DFT results

| Formula | Space group | Method | E(VB) − E(VB−1) [eV] |
|---|---|---|---|
| rhombohedral H6O6PbRb2 | R-3 | r²SCAN | 0.00 |